Simulation summary

compound  space group  method  effective mass of electrons [m_0]
ordered KLaS0.5Se1.5  P3m1, no. 156  vdW-DF-cx  0.64
BeSe6Zn5  P3m1, no. 156  HSE06  0.15
zinc titanium nitride (ZnTiN2)  I-42d, no. 122  r²SCAN  0.73
NaKSe  R-3m  r²SCAN  0.29